DFT results

Crystal	Symmetry	System	Functional	Surface formation energy [J/m2]
BeSiP2(11-20) surface	R3m	film 9.0 angstroms in thickness	GGA-PBEsol	1.07